crystal	space group	system	theory	remark	result	lab value
CsRb3F2Br2	I4/mmm	-	LDA	-	conduction-band effective mass 0.40 mₑ	-
NiAs-type MoN	-	-	PBE	-	E_f -0.46 eV/atom	MoN (phase not stated): formation enthalpy = -17 kcal/mol
LiSn2B4	Amm2	-	LDA	doubtful	mean density of states in a window of roughly ±0.2 eV centred on EF 0.292 states/eV per atom	-
SbScAl2O6	R3	-	SevenNet-0 (machine-learned potential)	-	atomic volume 10.6 Å3/atom	-
MgGe2PbO5	P3m1	-	rVV10	-	lattice parameter along the a axis 3.359 Å; unit cell dimension c 13.91 Å; volumetric mass density 5.579 g/cm³; average nearest-neighbor distance 2.121 Å; shortest Mg nearest-neighbour distance 1.939 Å; distance from magnesium to the furthest atom in its first coordination sphere 1.939 Å	-
ordered SnS0.5Se0.5	R-3m	-	HSE06@PBE	doubtful: the step to a band edge, which was taken from another method's bands, may not hold here	calculated bandgap 0.28 eV	-
Zr2TaN3	P-3m1	-	LDA	-	mean density of states in a window of roughly ±0.2 eV centred on EF 0.374 states/eV per atom	-
CsCl-type RbBr	Pm-3m	-	MACE-MPA-0 (machine-learned potential)	-	energy relative to the rock-salt phase 53.34 meV per atom	-
MnFePtCo	Pmmm	-	PBE	-	volumetric mass density 11.34 g/cm³; average nearest-neighbor distance 2.590 Å; lattice parameter along the a axis 3.216 Å; b lattice parameter 4.059 Å; unit cell dimension c 4.092 Å; mean bond length between the Co site and its 12 nearest neighbours 2.691 Å	-
InAlSb2	P3m1	+0.75% uniaxial strain along [11-20]	PBEsol	-	atomic volume 32.0 Å3/atom	-
SrAl2ZrO6	I-42m	-	PBEsol	-	volumetric mass density 5.401 g/cm³; average nearest-neighbor distance 1.978 Å; lattice parameter along the a axis 5.193 Å; unit cell dimension c 7.497 Å	-
TiMo3N4	P2/m	-	BLYP	-	mean density of states in a window of roughly ±0.2 eV centred on EF 0.489 states/eV per atom	-
ordered Cd0.5Zn0.5O	R3m	+0.5% isotropic strain within the (11-20) plane	PBE+D4	-	strain energy per atom 0.350 meV per atom; ⟨σ∥⟩ (tension positive) 0.783 GPa	-
CdZn2S3	P3m1	-0.8% isotropic strain within the (0001) plane	PBE	-	conduction-band effective mass 0.16 mₑ	-
face-centered cubic Li	-	+2% isotropic strain within the (111) plane	PBEsol	-	mean density of states in a window of roughly ±0.2 eV centred on EF 0.497 states/eV per atom; mean Fermi speed 7.999 10⁵ m/s; strain energy per atom 1.781 meV per atom; ⟨σ∥⟩ (tension positive) 0.605 GPa	-
Ge3Si	R-3m	+1.5% shear strain between [11-20] and [1-100]	LDA	doubtful: the gap is so narrow that the bands may be crossed or inverted	calculated bandgap 0.09 eV	-